Simulation summary

When GaZnRbBr₆ [#149] (using the RbZnInBr₆ cell parameters) is calculated with r²SCAN, the lowest zone-center optical phonon frequency (negative if imaginary) is 42.02 cm-1, the one-third of the trace of the high-frequency dielectric tensor is 3.115, the n_∞ (orientational average) is 1.765 and the Δn (n_e − n_o) is -0.197.
When CuPtAg [#129] is calculated with PBEsol (remark: without LO-TO splitting), the highest Γ-point phonon frequency is 243 cm-1.
When CuKCs₄O₂S [#123] is calculated with MACE-MPA-0+D3(BJ) (machine-learned potential), the mean atomic volume is 33.4 Å^3/atom.
We ran r2SCAN+D3(BJ) on InSb3SeTe5 [R3m] and found that its unit-cell parameter a is 4.232 Å, its lattice parameter c is 60.72 Å, its crystal density is 6.332 g/cm^3 and its average nearest-neighbor distance is 2.975 Å.